First-principles data

Q: What does EAM (force field) give for Au6Cu7 (R-3m) (remark: without LO-TO splitting)?
A: The highest zone-center phonon frequency is 342 cm⁻¹.

Task: estimate the r2SCAN+SOC result for Ti2PtSiGe (Pmc2_1).
Answer: density of states within about 0.4 eV of the Fermi level 0.603 states/eV per atom and energy of mixing from Ti2PtSi2 and Ti2PtGe2 in the P4/mbm structure -0.864 meV/atom

Task: estimate the PBEsol result for Y2PbTe4 (001) (C2/m) (film 20.4 angstroms in thickness).
Answer: mean distance to the nearest neighbour 3.021 Å, distance between the film's outermost nuclei 19.09 Å and shortest distance between two atoms 2.952 Å

Task: estimate the r2SCAN result for a Zn dopant on a Fe site (next to 2 Fe and 10 Mn) in Mn13Fe3 (Amm2) (substituted fraction x = 1/6) (remark: doubtful: two programs disagree under PBEsol).
Answer: substitution energy 3.41 eV